First-principles data

| Compound | Space group | Theory | Result |
|---|---|---|---|
| ZrIn$_2$Br$_6$ | #128 | r²SCAN+rVV10 | volume 31.4 Å³ per atom |
| La$_6$ThO$_{12}$ | #10 | DFT-r2SCAN | density 6.70 g/cm³; cohesive energy 6.83 eV/atom |
| NiZnSb$_2$F$_{16}$ | #14 | DFT-HSE06 | computed least direct gap 3.17 eV |
| Cu with 0.05% Nb, 200 nm grains and Σ5(100) twist boundaries | - | PBE activation and segregation energies in a Korhonen-type stress, solute and void model | log10 of the lifetime in hours 4.33 |